Computed values

Calculations on a (100)-oriented surface of ordered Mg$_{0.5}$Hg$_{0.5}$Te (Pmn2$_1$) (6.9-Å-thick slab) with HISS+SOC yield a calculated E$_g$ (direct) of 2.360 eV.

With DFT-HSE06, we obtain for O′3-type Na$_3$SbCo$_2$O$_6$ (remark: doubtful: it includes the strain energy of another functional's geometry) a formation energy per atom of -1.63 eV per atom.

With DFT-HSE06, we obtain for a (10$\bar{1}$0)-oriented surface of IrRu$_5$ (P$\bar{6}$2m) (4.0-Å-thick slab) (remark: doubtful: it includes the strain energy of another functional's geometry) a γ$_{surf}$ of 3.43 J m⁻².

With DFT-r2SCAN, we obtain for a neutral Fe antisite on the Si site (3-fold site) in FeLaSi$_2$ (P2$_1$/m) (32-atom host supercell) (remark: doubtful: the cells may be in different spin or electronic states, so their differences needn't come from the stated change) an average DOS within approximately ±0.4 eV of the Fermi level of 0.562 states/eV per atom, a spin polarization near the Fermi level of -17.35 % and a total magnetization of the cell of 8.024 μ_B.

Calculations on Sn$_6$Co$_6$Ti (P6/mmm) with SevenNet-0 (machine-learned potential) yield an elastic tensor component C$_{44}$ of 35.99 GPa, a polycrystalline Poisson's ratio ν (Hill average) of 0.363, a longitudinal wave velocity of the polycrystalline aggregate of 4.730 km/s, a polycrystalline shear wave velocity of 2.196 km/s and a Debye temperature from elastic constants of 291.8 K.

Calculations on a Ti-on-Sn substitution in SnCu$_3$ (P6$_3$/mmc) (sublattice concentration 1/6) with r2SCAN+SOC yield an average DOS within approximately ±0.4 eV of the Fermi level of 0.338 states/eV per atom.

With DFT-r2SCAN, we obtain for CrMoW$_2$N$_4$ (P$\bar{6}$2m) (remark: doubtful) a magnetic moment of 0.19 Bohr magnetons per atom.

Calculations on a neutral Cu-site vacancy (site 3 of 4) in Cu$_7$Ir (P4/mmm) (32-atom host supercell) with DFT-r2SCAN yield a mean outward NN displacement Δr around the defect of -0.026 Å and a maximum host-atom displacement of 0.035 Å.

With DFT-PBEsol, we obtain for a (11$\bar{2}$0)-oriented surface of Ni$_3$Pt$_2$Co$_2$ (R3m) (3.9-Å-thick slab) a γ$_{surf}$ of 2.45 J m⁻².

With SG4, we obtain for a (010) film of Y7Pd2S2 (about 15 Å thick (on the ordered crystal's own axes), with La for the outermost Y) an electron work function of 3.25 eV.

Calculations on Hf$_3$Sr$_2$BaO$_9$ (P4/mmm) with DD-RSH-CAM yield a calculated widest DOS gap near the Fermi level E$_F$ of 6.641 eV and a calculated highest occupied to lowest unoccupied eigenvalue gap of 6.641 eV.

With DFT-r2SCAN, we obtain for a Bi-on-Te substitution in Pt$_2$VSe$_4$Te$_2$ (C2/m) (sublattice concentration 1/6) (remark: doubtful: it includes the strain energy of another functional's geometry) a ΔE$_{sub}$ of 0.32 eV.

With MS2, we obtain for D03 Ta$_3$W an average DOS within approximately ±0.4 eV of the Fermi level of 1.022 states/eV per atom.

Calculations on a (11$\bar{2}$0)-oriented surface of Al$_3$RhS$_6$ (R$\bar{3}$) (6.0-Å-thick slab) with HISS yield an ionization potential (IP) of 7.10 eV.

Calculations on a (010)-oriented surface of Sn$_2$CuLa$_8$ (P$\bar{1}$) (12.9-Å-thick slab) with HSE03 (remark: doubtful: it includes the strain energy of another functional's geometry) yield a γ$_{surf}$ of 0.88 J m⁻².

Calculations on Bi$_2$STeI$_2$ (Pm) with rVV10 (remark: doubtful) yield a hole conductivity effective mass (directional harmonic mean) of 1.293 m_0.